First-principles data

Rb3Rh2H9 (space group P63/mmc) / HSE06 / calculated band gap: 3.56 eV
CdAl4As4Se (space group R3m) / HSE06 / calculated band gap: 2.24 eV
BiOsSe (space group P21/c) / HSE06 / calculated band gap: 1.20 eV
Rh2IrPt (space group Pmmm) / r2SCAN / calculated band gap: 0.00 eV